DFT results

Se$_\text{S}$ (next to 2 Mn and 1 Ta) in a sheet of TaMn$_2$S$_6$ (tantalum manganese sulfide) (on 1 of 18 sublattice sites) was studied in r2SCAN meta-GGA, where its D(E) averaged from about 0.4 eV below to about 0.4 eV above E$_F$ equals 0.287 states/eV per atom, its degree of spin polarisation around E$_F$ equals -58.73 %, its net magnetic moment of the simulation cell (spin only) equals 15.5 Bohr magnetons and its largest atomic spin magnetic moment equals 2.881 Bohr magnetons.
P$_\text{C}$ (site 2 of 2) in W$_4$C$_3$ (tungsten carbide) [I4/mmm] (on 1 of 15 sublattice sites) was studied in r2SCAN meta-GGA, where its D(E) averaged from about 0.4 eV below to about 0.4 eV above E$_F$ equals 0.410 states/eV per atom.